[r²SCAN, against HSE06's band edges] Cd2GeSiP4 [I-4], interstitial Cr: position of the defect's donor level below E_CBM = 0.49 eV, ionisation energy of the defect's deepest level with respect to the closer band edge = 0.49 eV
[r2SCAN] Hf4GaSi [P4/mcc]: modulus of rigidity (G) = 92 GPa, Young's modulus E = 226 GPa
[r2SCAN] Bi2Rh2Li3(01-12) surface [R3m]: surface energy σ = 0.8 J/m^2
[r2SCAN] Al4Ag4La3 [Immm], neutral lanthanum monovacancy (VLa), La-rich regime: formation energy = 3.3 eV